First-principles data

BaFeTeO6 in P312 | r2SCAN | cell length a 5.090 angstrom | cell parameter along the c axis 5.805 angstrom